First-principles data

Crystal, Symmetry, System, Method, Work function [eV]
ZrGa3, Pm-3m, (111) surface, DFT-r2SCAN, 4.2